compound & symmetry & functional & result \\
\hline
Ta$_8$Nb$_2$B$_5$ & C2/m & PBE & DOS near E$_F$ (about ±0.4 eV) 0.610 states/eV per atom \\
Ga3As2Sb & P2/m & rev-vdW-DF2 & DOS near E$_F$ (about ±0.4 eV) 0.478 states/eV per atom \\
Mn$_5$Si$_3$ & P6$_3$/mcm & PBE & DOS near E$_F$ (about ±0.4 eV) 1.135 states/eV per atom \\
MnFePt & Cm & PBEsol & DOS near E$_F$ (about ±0.4 eV) 1.230 states/eV per atom; largest atomic spin magnetic moment 2.528 μ_B \\